rhombohedral NaPtF6 in R-3, rhombohedral by r²SCAN => number of electrons in occupied 5d states per Pt atom 7.0, occupied Pt 5d band centre relative to E_F -4.43 eV, number of electrons in occupied 2p states per F atom 5.5, occupied F 2p band centre relative to E_F -3.15 eV
hexagonal Cu2Au7 in P-62m, hexagonal by r²SCAN => number of electrons in occupied 3d states per Cu atom 9.8, occupied Cu 3d band centre relative to E_F -2.28 eV, number of electrons in occupied 5d states per Au atom 9.8, occupied Au 5d band centre relative to E_F -4.42 eV
trigonal TlAgThCl6 in P-31c, trigonal by r2SCAN+rVV10 => number of electrons in occupied 6s states per Tl atom 2.0, DOS-weighted average of E − E_VBM over occupied Tl 6s states -3.25 eV, number of electrons in occupied 6p states per Tl atom 0.7, number of electrons in occupied 4d states per Ag atom 9.9, DOS-weighted average of E − E_VBM over occupied Ag 4d states -1.63 eV, number of electrons in occupied 6d states per Th atom 2.0
hexagonal Ca5Pb3 in P6_3/mcm, hexagonal by r²SCAN => number of electrons in occupied 6s states per Pb atom 1.8, occupied Pb 6s band centre relative to E_F -8.26 eV, number of electrons in occupied 6p states per Pb atom 4.1, occupied Pb 6p band centre relative to E_F -1.33 eV
hexagonal Ho5Rh3 in P6_3/mcm, hexagonal by r²SCAN => number of electrons in occupied 5d states per Ho atom 2.0, occupied Ho 5d band centre relative to E_F -2.29 eV, number of electrons in occupied 4d states per Rh atom 8.4, occupied Rh 4d band centre relative to E_F -2.66 eV
Ca2Rh3PdAs4 in P-4m2 by r²SCAN => number of electrons in occupied 4p states per As atom 3.7, occupied As 4p band centre relative to E_F -4.13 eV
tetragonal Ca2Pt3GaSi4 in P-4m2, tetragonal by r²SCAN => number of electrons in occupied 5d states per Pt atom 9.0, occupied Pt 5d band centre relative to E_F -4.37 eV, number of electrons in occupied 4s states per Ga atom 1.1, occupied Ga 4s band centre relative to E_F -7.50 eV, number of electrons in occupied 4p states per Ga atom 2.4, occupied Ga 4p band centre relative to E_F -4.56 eV
MnV5(PO4)6 in P1 by r2SCAN+U => number of electrons in occupied 2p states per O atom 5.0, DOS-weighted average of E − E_VBM over occupied O 2p states -4.66 eV